DFT results

[RPA@PBEsol] CaMn₂C₂ (Fddd), no spin (remark: doubtful: it includes the strain energy of another functional's geometry): energy referenced to the solution from a ferromagnetic initial guess = 37.97 meV per Mn atom